{"compound": "monoclinic Ru2Pt", "space_group": "C2/c", "method": "PBEsol", "volume [Å³/atom]": 13.9}
{"compound": "Zr3Sc2Zn", "space_group": "P4/mmm", "method": "r2SCAN", "a [Å]": 3.191, "unit cell dimension c [Å]": 12.95, "calculated density [g cm⁻³]": 5.403, "average nearest-neighbor distance ⟨d_NN⟩ [Å]": 3.055}